DFT results

IrSb2 (P2_1/c), (010) facet, 13.1 Å film | r2SCAN meta-GGA | valence band maximum below the vacuum level 4.8 eV